Computed values

crystal	space group	method	width of hyperbolic range [eV]	mean interband ε2 from 800 to 2500 nm
Ta4Nb3Au2	C2/m	DFT (r2SCAN)	0.00	63
LaPd3Au2	P6/mmm	DFT (r2SCAN)	0.00	29
SrMg2Au2Zn2	R-3m	DFT (r2SCAN)	0.00	27
La5Ru2Pt	I4/mcm	DFT (r2SCAN)	0.00	52
SrAgTe2S4	I-42m	DFT (r2SCAN)	0.00	36
Y2Cu3Ga5	P-4m2	DFT (r2SCAN)	0.00	26
MoNi2Pd5	Pbam	DFT (r2SCAN)	0.00	84
YAuAl3	I4mm	DFT (r2SCAN)	0.00	35